formula  symmetry  case  functional  remark  result
TiMnIrGe  F-43m  neutral Vac_Ir center, 32-atom supercell  HSE06  -  theoretical gap between filled and empty levels 0.165 eV; net spin moment of the cell 3 μB; largest spin moment on one atom 3.991 μB
PdIn  Pm-3m  W_In center, 1-in-16 replacement  rev-vdW-DF2  doubtful: it includes the strain energy of another functional's geometry  substitution energy 2.9 eV
ordered Ta0.5Nb0.5C  P2/m  neutral Vac_Nb center (site 2 of 2), 24-atom simulation cell, with respect to the elemental phases  PET-OMat-S (machine-learned potential)  -  formation energy 3.8 eV
(11-20)-oriented La2Y3 surface  R-3m  7.2 Å thin film  PBEsol  -  surface energy 1.1 J/m2
CaWO4  I41/a  -  TASK  -  theoretical widest gap near the Fermi level 5.312 eV; theoretical gap between filled and empty levels 5.312 eV
CsIO3  Pmn21  S_O center (5-fold site), 1-in-18 replacement  HSE06  -  lattice constant a 6.836 Å; lattice constant b 4.761 Å; lattice constant c 6.914 Å; mean distance from the doped site to its nearest neighbour 2.269 Å; change in volume per atom 5.738 %
(11-20)-oriented Co2PtNiCu4 surface  P3m1  3.8 Å thin film  r2SCAN  -  density of states within about 0.2 eV of the Fermi level 0.579 states/eV per atom; spin polarisation near the Fermi level -47.52 %; largest spin moment on one atom 2.112 μB
PbC2N2S2  C2/c  neutral N_C center, 28-atom supercell  AM05  -  net spin moment of the cell 1 μB; largest spin moment on one atom 0.772 μB